formula & system & functional & result \\
\hline
[Cu(C3H2O4)(H2O)2]- (solvent: water) & T-shaped, singlet, ligand bound by 1 carboxyl O; ligand, in any protonation state: malonate & ωB97M-V/SMD//B3LYP-D4 with no outer waters & q_IAO(Cu) 0.71 e; intrinsic atomic orbital charge on the malonate ligand -1.76 e; IAO group charge averaged over the water ligands 0.02 e; IAO charge on the most positive H 0.441 e \\
[Cu(CH2N5)(OH)]- (solvent: water) & linear, singlet, ligand bound by 1 ring N; ligand, in any protonation state: 5-aminotetrazolate & ωB97M-V/SMD//B3LYP-D4 with no outer waters & q_IAO(Cu) 0.66 e; intrinsic atomic orbital charge on the 5-aminotetrazolate ligand -0.83 e; partial charge on the hydroxide ligand from intrinsic atomic orbital analysis -0.82 e; IAO charge on the most positive H 0.369 e \\